Crystal & Case & Theory & Remark & Base-10 logarithm of the rate constant (s⁻¹) at 800 °C, with the adsorbed state as the initial state \\
\hline
hydrogen-passivated silicon (001) surface with 2×1 periodicity & reaction Si2H6(g) + H* → Si2H5* + H2(g) (exchange with a surface group; the molecule's Si atom gives one of its own H atoms to the leaving group, and takes the surface's) at a surface Si atom, 2.36 nm² cell & transition-state theory on rev-vdW-DF2//r2SCAN+rVV10 & not checked against measurements & 4.5 \\